DFT results

Within GGA-PBE, C1 Hf3 N2 in P-3m1 (+1.6% isotropic strain within the (0001) plane) is found to have an average volume per atom of 12.3 Å3/atom. Within GGA-PBEsol, a nanosheet of Bi1 Ge1 Sb1 Te4 (biaxially strained in plane by -0.5%) (remark: doubtful) is found to have a CBM depth below vacuum of 4.70 eV.